rev-vdW-DF2 predicts that AlF$_{2}$I on the mixed aluminum/nickel-terminated NiAl (110) surface (remark: a bond is so stretched that an adsorbate may be little more than its pieces) has a change in zero-point energy upon adsorption of 0.01 eV, a Bader charge on the adsorbate (net) of -0.18 e, a ΔΦ upon adsorption (1 adsorbate per 0.94 nm²) of 0.25 eV and a maximum harmonic vibrational wavenumber of the adsorbate of 819 cm-1.